Simulation summary

Crystal; Symmetry; Functional; Theoretical band gap with spin-orbit coupling [eV]
Ta2Co3Si; P63/mmc; r²SCAN; 0.00
Nb3Rh2Ir; P4/mmm; r²SCAN; 0.00
Ba3Bi2F; Cmcm; HSE; 0.00
Tl5Mg3Cl12; P-62m; r2SCAN+rVV10; 0.00
Mg2Pt9Ag; P4/mmm; r²SCAN; 0.00
Ta2Mn3Fe; P63/mmc; r²SCAN; 0.00
Pd3SnTe; Pmmn; HSE; 0.00
Ca5Sb3O; I4/mcm; HSE; 0.00